DFT-LDA predicts that HfO2 in the antipolar orthorhombic Pbca structure with a non-compensated O vacancy content of 3.12% (per O site) (lattice-matched to the (111) plane of the polar phase at -2% biaxial strain, in its own lowest-energy orientation, Hf32O62 supercell) (remark: not checked against measurements) has a calculated band gap (counting any defect levels) of 1.4 eV.
LC-ωPBE-D3(BJ)/SMD//B3LYP-D4 with no outer waters gives the reaction [Bi(NH3)4(H2O)4]³⁺ + NH3 ⇌ [Bi(NH3)5(H2O)2]³⁺ + 2 H2O in aqueous solution (remark: the same calculation in ωB97M-V/SMD missed its lab check; the method's mean absolute error on like measurements is 8.8 log units) a log10 of the binding constant at 25 °C of 3.4.